Computed values

Zr (space group P63/mmc), cleavage on the (0001) plane, cut between atomic planes 2.58 Å apart by r2SCAN (remark: r2SCAN probably overstates the clean faces' magnetism) => traction at a rigid opening displacement of 1.05 Å 18.3 GPa, traction at a rigid opening displacement of 1.4 Å 15.6 GPa, traction at a rigid opening displacement of 1.9 Å 10.4 GPa, traction at a rigid opening displacement of 2.6 Å 5.02 GPa, traction at a rigid opening displacement of 3.6 Å 1.17 GPa
aqueous-phase rupture of the Si–N linkage in Si(CH3)2(NH2)-NHSiH3, a cluster mimicking SiCN, by HF2⁻ in the presence of NH4⁺, explicit solvation by 3 extra waters, 1 molar etchant in preassociated form, associative channel by r²SCAN-D4/SMD//B3LYP-D4 (remark: this method missed its lab check; in ωB97M-V/SMD it lies below a neighboring minimum, so is no barrier from that side) => G(TS2) − G(separated reactants) for H transfer at 25 °C -2.1 kJ mol⁻¹
otherwise H-covered diamond(001)-2×1, reaction C2H4(g) → C2H4* (addition to dangling bonds; one C atom bonds to each site) at the two atoms of one dimer (bare C and bare C), surface cell area 1.01 nm² by RPBE//r²SCAN+rVV10 (remark: not checked against measurements) => adsorption energy before reaction (negative if bound) 0.10 eV, reaction energy relative to the separated reactants -2.15 eV
Sn-doped (10-13)[1-210] symmetric tilt grain boundary in hcp Ru, sitting substitutionally on Ru positions, solute excess counted as 4.5 solute atoms per nm² by PBEsol + Landauer transport (remark: the same calculation in r2SCAN missed its lab check on pure metals' clean boundaries; may not be converged) => RA_doped − RA_clean 0.353 fΩ m², area-specific resistance 0.673 fΩ m², ⟨R⟩, average electron reflection probability 54.1 %, ballistic Landauer conductance per unit area 0.8031 ×10¹⁵ S/m²
WSe2 (2H polytype, P63/mmc) containing 6.7×10²⁰ Tc atoms per cm³ on 4.17% of its W lattice sites, bulk, supercell with neutral dopants, fixed undoped r2SCAN+rVV10 lattice, Wyckoff site symmetry mm2, spin-orbit coupling omitted by TASK on r²SCAN+rVV10 geometries (remark: not checked against measurements; another form is close in energy, and other methods may prefer it) => mean energy of the second-lowest majority-spin Tc d level in the conduction band relative to the VBM 2.15 eV, lower edge of the second-lowest majority-spin Tc d resonance in the conduction band relative to the valence band maximum 1.97 eV, highest energy of the second majority-spin Tc d-like level from the bottom in the conduction band above the top of the valence band 2.38 eV, occupation of the second-lowest majority-spin Tc d level in the CB 0.0 %, share on Tc of the second-lowest majority-spin Tc d level in the conduction band 38 %
clean (001) face of HfO2 in the monoclinic phase, Si atom (bonded to 4 Cl, and to 2 O of the surface) of intact adsorbed SiCl4, surface coverage 0.95 nm⁻² by HSE06 ΔSCF on r²SCAN+rVV10 geometries (remark: its lab check passed, but had no case like this; the surface is metastable, as it has a lower form; at best metastable, as a reacted form is lower) => binding energy Eb of the silicon 2p3/2 level with respect to the vacuum level of the surface without adsorbates (calibrated to one measured line) 108.12 eV
H/NbSi2(10-12) (adatom, Si-terminated surface, preadsorbed Br at 6.5 nm⁻²), 1.53 nm² surface supercell by RPBE//rev-vdW-DF2 (remark: the same calculation in rev-vdW-DF2 missed its lab check on clean surfaces; the surface itself rearranges) => ΔEf (vs. H2(g)) -0.03 eV, coverage-induced change in adsorption energy from the clean surface (positive if weaker) 0.28 eV
atomic sulfur incorporated interstitially just below the (111)-oriented Pd surface, energetically most favourable site 2.15–4.3 Å into the slab, at 1.7 S atoms per square nanometre by r²SCAN+rVV10 on rescaled rev-vdW-DF2 geometries (remark: the same calculation in rev-vdW-DF2 missed its lab check on pure metals) => E_abs(S) relative to gas-phase H2S minus H2 (negative = energetically favorable) 0.18 eV, energy relative to adsorbed S 2.18 eV
CHOH on (111)-oriented rhodium with a preadsorbed MeCp density of 1.9 × 10¹⁴ cm⁻², 1.57 nm² surface supercell by rev-vdW-DF2 => net atoms-in-molecules (AIM) charge of the adsorbate -0.17 e, work function change upon adsorption, ΔΦ 0.15 eV, highest adsorbate normal-mode frequency (harmonic approximation) 3239 1/cm
bare rutile GeO2(110), ordered monolayer of the alcohol C10H5F17O (R-OH → RO* + H*, R = 1H,1H,2H,2H-perfluorodecyl, H* on a surface anion) by optB88-vdW on rev-vdW-DF2 geometries (remark: not checked against measurements; sensitive to the slab's thickness; a small difference, which magnifies errors; at one density or more, protons moved, so the layer isn't quite the equation's product) => energy change per molecule added on taking the packing density from 2.80 to 3.74 per nm² (negative if energy is released) -2.6 eV
Si on Se's site in free-standing monolayer 1T-ZrSe2 by dielectric-dependent range-separated hybrid r²SCAN (remark: a further charge may be stable; a charge is only barely stable) => stable defect charge q (EF = midgap) 2 e, highest accessible stable charge state q 2 e, minimum stable defect charge q_min -2 e
β-phase Si3N4 (0001) surface with areal densities of 6.0 NH2/nm² and 6.0 NH/nm², band of the scissor of CH2 bonded to C and Ru (mixed with the antisymmetric deformation of CH3 bonded to C; 2 modes per cell) at the reacting site after the step Ru(dmbd)(CO)3 → Ru(dmbd)(CO)2* + CO (dmbd = 2,3-dimethylbutadiene), 1.5 nm² supercell by rev-vdW-DF2 (remark: not checked against measurements; the product may have lower forms) => integrated IR absorption intensity per cell, polarised along the surface normal 0.6 km/mol
a-SiO2 surface at a coverage of 4.1 OH/nm², band of the O-H stretch of hydrogen-bonded OH bonded to Si (the 3rd highest in wavenumber of 3 such; one mode per cell) at the reacting site after the step O-H* + SiMe3(NC4H8) → O-SiMe2(NC4H8)* + CH4, 1.5 nm² supercell by rev-vdW-DF2 (remark: such values missed their lab check in r2SCAN+rVV10; one small patch, and a learned potential made the glass; the product may have lower forms) => harmonic frequency ω 1984 1/cm
perovskite CaTiO3 with 1 Zn for Ti and 2 Ta for Ti in 8 formula units, lowest arrangement found, stress-free, space group P1 by r²SCAN+rVV10 (remark: not checked against measurements) => O-projected weight of the valence band edge 0.71, Zn-projected weight of the valence band edge 0.24, Ti weight at the conduction band minimum (CBM) 0.93
the aqueous cleavage of the Si-O bond of SiF-O at a corner of the prism Si6O9, on the edge between its two triangles, whose other corners bear H (a cluster model of SiO2) by acid hydrolysis with H3O⁺, 3 further explicit waters, etchant at 1 mol/L, associative path by r²SCAN-D4/SMD//B3LYP-D4 (remark: this method missed its lab check; a structure keeps a stray imaginary mode; probably too high, as the hydronium must stay beside the bond) => G(TS4) − G(separated reactants) for Si-O cleavage at 25 °C 102.0 kJ mol⁻¹
amorphous phase of In-Ga-Zn-O with 4:1:1 cation stoichiometry, O atom (bonded to 1 In, 2 Ga and 1 Zn at 1.86 to 2.15 Å), melt-quench model no. 6, without defects by LAK on r²SCAN geometries (remark: such values missed their lab check; a learned potential made the glass) => ¹⁷O quadrupolar coupling constant C_Q -1.84 MHz
α-GaN, Fe on the Ga site next to Ca on the Ga site, charge +1, spin 5/2, about Cs symmetry, nucleus: Ca with 4 N at 2.20 to 2.31 Å, part of the defect, 3.2 Å from the atom with the most spin by HSE06 (remark: the ground state is unsure; the isotropic part lacks core polarization) => ⁴³Ca Fermi contact coupling -3.27 MHz, anisotropic ⁴³Ca hyperfine constant b (A∥ = a + 2b) -1.35 MHz
CH3OH(ads) → CH3O(ads) + H(ads) on acetylacetonate-covered Ir(111) (3.1 ligands/nm²), 1.61 nm² cell, acac: acetylacetonate by harmonic transition-state theory on RPBE//rev-vdW-DF2 (remark: the layer has a lower arrangement that the search missed; the layer rearranges into a higher form than its reference, and a lower one may exist; the search may have missed a lower arrangement of the layer) => log10 of the forward rate coefficient in s⁻¹ at 200 °C -1.5, log10 of the forward rate coefficient in s⁻¹ at 300 °C 0.7, log10 of the forward rate coefficient in s⁻¹ at 400 °C 2.3, log10 γ (reaction probability per gas-phase collision with the surface, no blocking by the layer, 300 °C) -16.1
zinc-blende ZnS (space group F-43m), interstitial Pd by r2SCAN (remark: the spin is unsure; a lower state may be missing) => unpaired electron number in the q = +2 state 0.0, unpaired electron number in the q = +1 state 1, unpaired electron number in the q = 0 state 0.0, local magnetic moment on the Pd atom in charge state +1, within its PAW sphere 0.54 μB
zb-Zn0.67Mg0.33O:Si with Si on 2.08% of cation sites and compensating cation vacancies on 2.08%, zero stress, one Zn30Mg16SiO48 special quasirandom structure (SQS) by LDA (remark: not checked against measurements) => energy above the wurtzite phase 24.0 meV per formula unit
[Zn(H2O)6]²⁺ + C7H4O3²⁻ = [Zn(C7H4O3)(H2O)4] + 2 H2O (aqueous), ligand, in any protonation state: salicylate by r²SCAN-D4/SMD//B3LYP-D4 with 12 explicit outer waters (remark: the same calculation in ωB97M-V/SMD missed its lab check; the method's mean absolute error on like measurements is 2.9 log units; a structure keeps a stray imaginary mode) => log₁₀ K_bind (25 °C) 8.9
single W adatom on Ru-substituted Cu(100) (Ru in 1/4 of the top layer) by RPBE (remark: not checked against measurements; the adatom is metastable, as it's lower once it enters or rearranges the surface; the slab's magnetism may be an artefact; the added element's arrangement is assumed) => exchange diffusion barrier with a surface atom 0.307 eV
tetragonal MoSi2 (space group I4/mmm), decohesion at a (001) layer of nitrogen atoms substituting for silicon, C11b structure, 2.44 N per nm² or 1 per 4 primitive cells of the plane, charge-neutral cell, cleaved between atomic planes 1.33 Å apart, Si-terminated on both sides by r2SCAN => traction at a rigid opening displacement of 2.2 Å 3.70 GPa
a-InGaO (In:Ga = 1:2), Ga atom (bonded to 4 O; 3.89 Å from the defect) at an O vacancy (charge 0; the missing O was bonded to 1 In and 2 Ga; nearest metals Ga at 1.6 Å, In at 1.7 Å, Ga at 1.9 Å, Ga at 3.0 Å and Ga at 3.4 Å) by r2SCAN (remark: such values missed their lab check; a learned potential made the glass; the sign means little, as η is near 1) => C_Q(⁷¹Ga) -15.5 MHz, asymmetry ηQ of the quadrupole coupling tensor 0.96
Y/H co-substituted polar orthorhombic HfO2, Y at 3.12% of the cation sublattice and H at 1.56% of the anion sublattice, fully relaxed at zero stress, one Hf31YO63H special quasirandom structure, uniform switching path that exchanges the polar and spacer layers by r²SCAN+rVV10 => mean displacement of the anion sublattice relative to the cation sublattice 0.564 Å, mean effective charge of an anion over its switching displacement -1.93 e
unmodified ZrO2(-111) in the monoclinic phase, ordered monolayer of the sulfonic acid C4H10O3S (R-SO3H → RSO3* + H*, R = butyl, H* on a surface anion), 4.51 molecules/nm², 2 per cell by optB88-vdW on rev-vdW-DF2 geometries (remark: not checked against measurements) => SAM formation energy per molecule vs the unfunctionalized surface and gas-phase precursor (negative if exothermic) -2.74 eV
a-GaZnO (Ga:Zn = 5:1), Ga atom (bonded to 5 O; to 4 O without the defect; 2.79 Å from the defect) at an O vacancy (charge +2; the missing O was bonded to 3 Ga; nearest metals Ga at 1.5 Å, Ga at 2.0 Å, Ga at 2.8 Å, Ga at 3.0 Å and Ga at 3.4 Å) by r2SCAN (remark: such values missed their lab check; a learned potential made the glass) => C_Q(⁷¹Ga) -14.1 MHz, asymmetry ηQ of the quadrupole coupling tensor 0.58
w-AlN, Ru interstitial defect, defects of charge +2 at 1×10²⁰ cm⁻³, no scattering by free electrons or holes, mean over crystal directions by PBEsol (partly with r²SCAN force constants) + T-matrix and Boltzmann transport (remark: the same calculation in r2SCAN missed its lab check on dopants that give free carriers; the defect's scattering is probably a little low) => lattice thermal conductivity reduction at room temperature 66 %, 1/κ_defective − 1/κ_pristine at room temperature 6.2 m K/kW
a-GaZnO (Ga:Zn = 1:1), Ga atom (bonded to 4 O at 1.81 to 1.90 Å), melt-quench model no. 7, without defects by r²SCAN with semicore states (remark: such values missed their lab check; a learned potential made the glass) => C_Q(⁷¹Ga) 23.7 MHz
the aqueous cleavage of the Si-N bond of Si(OH)3-NHSiH3 (a cluster model of silicon nitride) by acid hydrolysis with H3O⁺, no further explicit waters, etchant at 1 mol/L, associative path by r²SCAN-D4/SMD//B3LYP-D4 (remark: this method missed its lab check; with so few waters the barrier may be far off; ωB97M-V's Si-N barriers are far below those from measured etch rates) => ΔG‡ at 25 °C (maximum rise in G from the reactants or any prior minimum) 53.9 kJ mol⁻¹, log10 of the Eyring rate constant per bond (s⁻¹) at 25 °C and 1 M etchant 3.3
reaction Pt(CH3)3(Cp)* → Pt(cyclo[CCHCHCHCH])(CH3)3* + H* on Pt(111) by harmonic transition-state theory on RPBE//rev-vdW-DF2 (remark: the barrier may be too low, as DFT didn't follow the whole path; the reactant is unbound in this method, so this means little) => log10 of the forward rate coefficient in s⁻¹ at 200 °C 8.0, log10 of the forward rate coefficient in s⁻¹ at 300 °C 8.8, log10 of the forward rate coefficient in s⁻¹ at 400 °C 9.4
3C-CSi, Al on the Si site, total magnetization (μB): 1 for q = 0, 0 for q = -1 by HSE06 (remark: such energies were too low in their lab check) => vertical transition energy for radiative electron capture, initial charge state 0 1.74 eV, Franck-Condon photoionization energy for hole release from charge 0 0.49 eV